Simulation summary

- orthorhombic BaTm2Te4 (Pnma), (001) surface plane: r2SCAN+rVV10 γ_surf 0.66 J m⁻²
- Lu2NiIn2Sn4 (Cmmm), (151) surface, no spin: r2SCAN γ_surf 0.91 J m⁻²
- Bi8MnAl7(BO3)16 (C2), (110) surface: r2SCAN γ_surf 0.86 J m⁻²
- hexagonal SrPt5 (P6/mmm), (20-21) surface plane: r2SCAN γ_surf 1.59 J m⁻²
- orthorhombic SrUO3 (Pnma), (100) surface plane: r2SCAN γ_surf 0.77 J m⁻²
- tetragonal CeAu2Al2 (P4/nmm), (111) surface plane: r2SCAN γ_surf 1.30 J m⁻²
- tetragonal NiRh14 (P42/mnm), (110) surface plane: r2SCAN γ_surf 2.02 J m⁻²
- orthorhombic Ag4ZnGa (Pnma), (203) surface plane: RPBE γ_surf 0.62 J m⁻²
- orthorhombic AgInSeS (I212121), (102) surface plane: r2SCAN+rVV10 γ_surf 0.54 J m⁻²
- tetragonal Fe3Ni12Ge (P4/mmm), (113) surface plane: r2SCAN γ_surf 2.25 J m⁻²
- orthorhombic LuPdGa (Pnma), (201) surface plane: r2SCAN γ_surf 1.44 J m⁻²
- trigonal K2Cd3SiP4 (P-3m1), (10-10) surface plane: r2SCAN γ_surf 0.45 J m⁻²
- double perovskite Ca2FeSbO6, (010) surface plane: r2SCAN+U γ_surf 1.42 J m⁻²
- Zr3N4 (Pnma), (100) surface: r2SCAN γ_surf 1.59 J m⁻²
- monoclinic BiCu8Mg4Ge4Te15 (Cm), (20-1) surface plane: r2SCAN γ_surf 0.39 J m⁻²
- orthorhombic Ac3Cu (Cmcm), (010) surface plane: r2SCAN γ_surf 0.60 J m⁻²
- orthorhombic YNiGe2 (Cmcm), (001) surface plane, no spin: r2SCAN γ_surf 1.06 J m⁻²
- rhombohedral TlBiSe2 (R-3m), (0001) surface plane: r2SCAN+rVV10 γ_surf 0.34 J m⁻²
- LaLuO3 (Pnma), (210) surface: r2SCAN γ_surf 1.39 J m⁻²
- CdIn2Se4 (I-42m), (101) surface: r2SCAN γ_surf 0.48 J m⁻²
- rhombohedral Mg2Zn7 (R-3m), (11-20) surface plane: r2SCAN (remark: perhaps lowered by a distortion) γ_surf 0.91 J m⁻²
- monoclinic Gd4Ni3C5 (C2/m), (201) surface plane: r2SCAN γ_surf 1.32 J m⁻²
- Cu3Cd2O5 (Cmmm), (041) surface: r2SCAN (remark: may be polar) γ_surf 0.75 J m⁻²
- half-Heusler HfCoBi (F-43m), (331) surface plane, no spin: r2SCAN (remark: may be polar) γ_surf 1.77 J m⁻²
- orthorhombic CsBeAsO4 (Pna21), (010) surface plane: r2SCAN γ_surf 0.44 J m⁻²
- Ra3La4O9 (Cc), (20-3) surface: r2SCAN (remark: may be polar) γ_surf 0.71 J m⁻²
- Y3O4Br (Cmcm), (100) surface: r2SCAN γ_surf 0.97 J m⁻²
- orthorhombic Zr4GaC2 (Cmcm), (001) surface plane: r2SCAN γ_surf 1.96 J m⁻²
- monoclinic CaAgZn (C2/m), (31-2) surface plane: r2SCAN γ_surf 0.77 J m⁻²
- orthorhombic NaSr2O (Cmme), (021) surface plane: r2SCAN γ_surf 0.32 J m⁻²
- cubic SnSb4Se8 (F-43m), (100) surface plane: r2SCAN+rVV10 γ_surf 0.21 J m⁻²
- monoclinic Ho5CuS4 (C2/m), (31-1) surface plane: r2SCAN γ_surf 1.06 J m⁻²